compound, symmetry, theory, atomic volume [Å³ per atom]
Y3LuGa2B2, Cm, DFT (r2SCAN), 19.8